Within PBEsol, ZnIn2Se4 (I-4) (-1% biaxial strain in the (001) plane) (remark: without LO-TO splitting) is found to have a highest Γ-point phonon frequency of 220 1/cm.